Simulation summary

monoclinic hafnium oxide (space group P2<sub>1</sub>/c), zirconium dopant on a hafnium site neighboring an oxygen vacancy, O site type: 3 × Hf at mean 2.08 Å, spin polarization 1 μB at q = +1 and 0 μB at q = 0, metastable minimum used for q = 0 | DD-r2SCAN (remark: the host also self-traps holes; such values missed their lab check) | 0 K emission peak width (FWHM) for capture of a VBM hole by the 0 charge state: 0.49 eV
zinc-blende SiGe (space group F-43m), interstitial Co, an ordered alloy, net spin 2 μB at charge +1 and 3 μB at charge 0 | HSE06 hybrid DFT (remark: such values missed their lab check) | emission FWHM at 0 K for electron capture in charge state +1: 0.04 eV | 0 K emission peak width (FWHM) for capture of a VBM hole by the 0 charge state: 0.04 eV